Simulation summary

InMnPd₄ (C2/m, No. 12) by DFT-r2SCAN → magnitude of the In quadrupole coupling constant 39.5 MHz, highest NQR transition frequency for In 6.20 MHz
AcBaMnO₄ (I4mm, No. 107) by r²SCAN+U → magnitude of the Mn quadrupole coupling constant 4.98 MHz, highest NQR transition frequency for Mn 1.49 MHz, actinium electric field gradient (V_zz) -20.5 ×10²¹ V/m², EFG asymmetry parameter η at the Ac site 0.00
Co₂F₈NaNi (Cmmm, No. 65) by r²SCAN+U → magnitude of the Ni quadrupole coupling constant 8.70 MHz, highest NQR transition frequency for Ni 4.36 MHz, cobalt electric field gradient (V_zz) 10.6 ×10²¹ V/m², EFG asymmetry parameter η at the Co site 0.51, magnitude of the Co quadrupole coupling constant 107 MHz, highest NQR transition frequency for Co 22.4 MHz
Hf₄MoZr (C2/m, No. 12) by DFT-r2SCAN → magnitude of the Mo quadrupole coupling constant 2.75 MHz, highest NQR transition frequency for Mo 0.766 MHz
BaGa₂Si₂Sr (P6₃/mmc, No. 194) by DFT-r2SCAN → magnitude of the Sr quadrupole coupling constant 10.4 MHz, highest NQR transition frequency for Sr 1.74 MHz, gallium electric field gradient (V_zz) 1.15 ×10²¹ V/m², EFG asymmetry parameter η at the Ga site 0.00, magnitude of the Ga quadrupole coupling constant 4.73 MHz, highest NQR transition frequency for Ga 2.37 MHz
melilite-type Ba₂CuGe₂O₇ by DFT-r2SCAN → magnitude of the Cu quadrupole coupling constant 94.3 MHz, highest NQR transition frequency for Cu 47.1 MHz, germanium electric field gradient (V_zz) 8.81 ×10²¹ V/m², EFG asymmetry parameter η at the Ge site 0.57, magnitude of the Ge quadrupole coupling constant 41.7 MHz, highest NQR transition frequency for Ge 6.77 MHz
AgAsCdTe₃ (Cc, No. 9) by r²SCAN+rVV10 → magnitude of the As quadrupole coupling constant 66.6 MHz, highest NQR transition frequency for As 33.9 MHz
AsBa₃N (Pnma, No. 62) by r²SCAN+rVV10 → magnitude of the N quadrupole coupling constant 0.215 MHz, highest NQR transition frequency for N 0.177 MHz
MoN₂Zn (P6₃/mmc, No. 194) by DFT-r2SCAN → magnitude of the Mo quadrupole coupling constant 1.74 MHz, highest NQR transition frequency for Mo 0.522 MHz, nitrogen electric field gradient (V_zz) -1.18 ×10²¹ V/m², EFG asymmetry parameter η at the N site 0.00, magnitude of the N quadrupole coupling constant 0.581 MHz, highest NQR transition frequency for N 0.436 MHz
Cs₂InP₂Rb (Ibam, No. 72) by r²SCAN+rVV10 → magnitude of the Rb quadrupole coupling constant 30.5 MHz, highest NQR transition frequency for Rb 15.4 MHz, indium electric field gradient (V_zz) -1.15 ×10²¹ V/m², EFG asymmetry parameter η at the In site 0.68, magnitude of the In quadrupole coupling constant 21.4 MHz, highest NQR transition frequency for In 3.43 MHz
La₂N₅Nb₂ (C2/m, No. 12) by DFT-r2SCAN → magnitude of the Nb quadrupole coupling constant 99.7 MHz, highest NQR transition frequency for Nb 16.4 MHz
RbNaPdF6 (P312) by DFT-r2SCAN → magnitude of the Na quadrupole coupling constant 2.08 MHz, highest NQR transition frequency for Na 1.04 MHz, fluorine electric field gradient (V_zz) 21.5 ×10²¹ V/m², EFG asymmetry parameter η at the F site 0.07
MoO₉Sr₃Ta₂ (P-3m1, No. 164) by r²SCAN+U → magnitude of the Mo quadrupole coupling constant 0.255 MHz, highest NQR transition frequency for Mo 0.077 MHz
Mg2CuAu4Sn (R-3m) by DFT-r2SCAN → magnitude of the Cu quadrupole coupling constant 3.91 MHz, highest NQR transition frequency for Cu 1.96 MHz, tin electric field gradient (V_zz) 5.35 ×10²¹ V/m², EFG asymmetry parameter η at the Sn site 0.00
BaCsO₄P (Pnma, No. 62) by DFT-r2SCAN → magnitude of the Ba quadrupole coupling constant 56.5 MHz, highest NQR transition frequency for Ba 29.1 MHz, phosphorus electric field gradient (V_zz) 0.187 ×10²¹ V/m², EFG asymmetry parameter η at the P site 0.44
AlSrZn (Pnma, No. 62) by DFT-r2SCAN → magnitude of the Zn quadrupole coupling constant 6.32 MHz, highest NQR transition frequency for Zn 1.77 MHz, aluminum electric field gradient (V_zz) 1.44 ×10²¹ V/m², EFG asymmetry parameter η at the Al site 0.28, magnitude of the Al quadrupole coupling constant 5.10 MHz, highest NQR transition frequency for Al 1.51 MHz
Ba₆Cu₂N (P2₁/c, No. 14) by DFT-r2SCAN → magnitude of the N quadrupole coupling constant 0.267 MHz, highest NQR transition frequency for N 0.246 MHz
FeH₆Li₃Na (R-3m, No. 166) by DFT-r2SCAN → magnitude of the Li quadrupole coupling constant 0.343 MHz, highest NQR transition frequency for Li 0.174 MHz, iron electric field gradient (V_zz) -0.36 ×10²¹ V/m², EFG asymmetry parameter η at the Fe site 0.00, hydrogen electric field gradient (V_zz) 0.75 ×10²¹ V/m², EFG asymmetry parameter η at the H site 0.31
Hf4NiGa (I422) by DFT-r2SCAN → magnitude of the Ni quadrupole coupling constant 2.17 MHz, highest NQR transition frequency for Ni 1.08 MHz, gallium electric field gradient (V_zz) 7.11 ×10²¹ V/m², EFG asymmetry parameter η at the Ga site 0.00, magnitude of the Ga quadrupole coupling constant 29.4 MHz, highest NQR transition frequency for Ga 14.7 MHz
Ba₃NbO₉Sc₂ (P-3m1, No. 164) by DFT-r2SCAN → magnitude of the Nb quadrupole coupling constant 1.20 MHz, highest NQR transition frequency for Nb 0.201 MHz
H₂S (I4₁/acd, No. 142) by r²SCAN+rVV10 → magnitude of the S quadrupole coupling constant 38.8 MHz, highest NQR transition frequency for S 20.6 MHz
CdCoIO₆ (P312, No. 149) by DFT-r2SCAN → magnitude of the O quadrupole coupling constant 8.01 MHz, highest NQR transition frequency for O 2.14 MHz
PdZnZr₄ (I422, No. 97) by DFT-r2SCAN → magnitude of the Pd quadrupole coupling constant 21.6 MHz, highest NQR transition frequency for Pd 6.48 MHz, zinc electric field gradient (V_zz) 3.17 ×10²¹ V/m², EFG asymmetry parameter η at the Zn site 0.00, magnitude of the Zn quadrupole coupling constant 9.35 MHz, highest NQR transition frequency for Zn 2.81 MHz
Br₄Cs₆S (R-3c, No. 167) by r²SCAN+rVV10 → magnitude of the S quadrupole coupling constant 0.194 MHz, highest NQR transition frequency for S 0.097 MHz